DFT results

Hydrogen at an interstitial site (H<sub>i</sub>) in bismuth indium telluride Bi<sub>3</sub>In<sub>4</sub>Te<sub>7</sub> [R-3m] was studied in r2SCAN+rVV10, where its binding energy of an extra hydrogen atom to the host lattice equals -0.67 eV, its volume change on inserting one H atom equals 19.3 Å³ and its H-induced change in net cell magnetic moment (one atom added) equals 0.00 μB.
Within r²SCAN, interstitial H in InCr6Te8 [P-3m1] is found to have a binding energy of an extra hydrogen atom to the host lattice of -1.01 eV, a volume change on inserting one H atom of 7.9 Å³ and a H-induced change in net cell magnetic moment (one atom added) of -0.85 μB.